DFT results

Task: estimate the GGA-PBEsol result for a CuInP2S6-type monolayer of CuInP2S6 in its polar form (the polar form is taken with its dipole pointing up, doped by two symmetric gates, carriers at 300 K, atoms held fixed) (remark: not checked against measurements; rough if the carriers fill a light pocket).
Answer: Fermi level relative to the valence band maximum at a hole density of 10×10¹³ cm⁻² -77 meV, Fermi level relative to the valence band maximum at a hole density of 3×10¹³ cm⁻² -26 meV, Fermi level relative to the valence band maximum at a hole density of 1×10¹³ cm⁻² 7 meV, Fermi level (CBM set to zero) when doped with 1×10¹³ electrons per square centimetre 83 meV and Fermi level (CBM set to zero) when doped with 3×10¹³ electrons per square centimetre 228 meV

Task: estimate the DFT-LDA result for an SnS-type monolayer of GeSe in its polar form (doped by two symmetric gates, carriers at 300 K, atoms held fixed) (remark: not checked against measurements; rough if the carriers fill a light pocket).
Answer: Fermi level relative to the valence band maximum at a hole density of 10×10¹³ cm⁻² -474 meV, Fermi level relative to the valence band maximum at a hole density of 3×10¹³ cm⁻² -230 meV, Fermi level relative to the valence band maximum at a hole density of 1×10¹³ cm⁻² -140 meV, Fermi level (CBM set to zero) when doped with 1×10¹³ electrons per square centimetre 34 meV and Fermi level (CBM set to zero) when doped with 3×10¹³ electrons per square centimetre 114 meV

Task: estimate the r²SCAN+rVV10 result for an α-In2Se3-type monolayer of Ga2Se3 in its polar form (the polar form is taken with its fourfold metal below and sixfold above, doped by two symmetric gates, carriers at 300 K, atoms held fixed) (remark: not checked against measurements; rough if the carriers fill a light pocket).
Answer: Fermi level relative to the valence band maximum at a hole density of 10×10¹³ cm⁻² -64 meV, Fermi level relative to the valence band maximum at a hole density of 3×10¹³ cm⁻² -3 meV, Fermi level relative to the valence band maximum at a hole density of 1×10¹³ cm⁻² 35 meV, Fermi level (CBM set to zero) when doped with 1×10¹³ electrons per square centimetre 11 meV and Fermi level (CBM set to zero) when doped with 3×10¹³ electrons per square centimetre 77 meV

Task: estimate the PBEsol with spin-orbit coupling result for an NbOI2-type monolayer of NbOBr2 in its polar form (doped by two symmetric gates, carriers at 300 K, atoms held fixed) (remark: not checked against measurements; rough if the carriers fill a light pocket).
Answer: Fermi level relative to the valence band maximum at a hole density of 10×10¹³ cm⁻² -3 meV, Fermi level relative to the valence band maximum at a hole density of 3×10¹³ cm⁻² 37 meV, Fermi level relative to the valence band maximum at a hole density of 1×10¹³ cm⁻² 68 meV, Fermi level (CBM set to zero) when doped with 1×10¹³ electrons per square centimetre 18 meV and Fermi level (CBM set to zero) when doped with 3×10¹³ electrons per square centimetre 75 meV